{"compound": "Nb3TiC3(11-20) surface", "space_group": "R3m", "system": "7.7 Å film", "method": "HSE06 hybrid DFT", "remark": "doubtful: it includes the strain energy of another functional's geometry", "γ_surf [J/m^2]": 3.3}